| Compound | Symmetry | Functional | ΔE_f [eV/atom] |
|---|---|---|---|
| ZnCr2ZrSe6 | Imma, no. 74 | r2SCAN+rVV10 | -1.04 |
| VNi3P3 | C2/c, no. 15 | r2SCAN+rVV10 | -0.59 |
| MnFe6In4AlO18 | P1 | r2SCAN+U+rVV10 | -1.90 |
| ScAg3GaBi3 | P3m1 | r2SCAN+rVV10 | -0.17 |
| Zn2HfGeO6 | P2_1/c, no. 14 | r²SCAN | -2.33 |
| In2Ga3N5 | Pna21 | r²SCAN | -0.41 |
| NaFeSe2 | C2/c | r2SCAN+rVV10 | -0.74 |
| MgBeSe2 | P3m1, no. 156 | r2SCAN+rVV10 | -1.17 |
| Au2Hf2O5 | C2/m, no. 12 | r²SCAN | -2.47 |
| Au2Ga2SiO4 | R-3, no. 148 | r²SCAN | -1.59 |
| Ga2NbO5 | Cc, no. 9 | r²SCAN | -2.33 |
| La2FeTe4 | P21/m | r2SCAN+rVV10 | -1.37 |
| Sr4Y4Mn2Fe3Zr3O24 | P21/c | r²SCAN | -3.08 |
| Li2Mn2CoRhSb2 | P-4m2 | r²SCAN | -0.36 |
| ScPtAl | I4mm, no. 107 | r²SCAN | -0.95 |
| YNi2C2 | Pm | r²SCAN | -0.30 |
| Cu20Fe2O13 | C2, no. 5 | r2SCAN+U | -0.70 |
| MnTeCl6 | Pnn2 | r2SCAN+rVV10 | -1.08 |
| BaTiP2 | P-3m1, no. 164 | r²SCAN | -0.97 |
| Ag3ScZrTe5 | Cm, no. 8 | r2SCAN+rVV10 | -0.64 |
| SnRu2Se4 | P2_1, no. 4 | r2SCAN+rVV10 | -0.42 |
| ScPdGe | P-62m, no. 189 | r²SCAN | -0.97 |
| SrTiNb2N5 | P21/m | r²SCAN | -1.38 |
| ZrGe2 | Fddd | r²SCAN | -0.54 |